- WMoS₂Se₂ (No. 187): PBE m_e* 0.63 m_e
- YSc₂AlN₄ (No. 119): PBEsol m_e* 0.21 m_e
- Cd₂ZnTe₃ (No. 8), under uniaxial strain of +1% in the [001] direction, other dimensions fixed: PBE m_e* 0.05 m_e
- Pb₃Hg₃Zn₂Se₈ (No. 35): LDA (remark: doubtful) m_e* 0.26 m_e
- HfWO₅ (No. 107), P = 9 GPa: PBE m_e* 0.44 m_e
- Sn₇ZnO₈ (No. 25), biaxially strained by -1.5% in the (001) plane: LDA m_e* 0.40 m_e
- HfZrTi₂O₈ (No. 6), -1.5% [010] uniaxial strain: PBEsol m_e* 1.83 m_e
- GeBi₃SbTe₇ (No. 156), (0001)-plane biaxial strain: +2.4%, cell clamped out of plane: LDA m_e* 0.12 m_e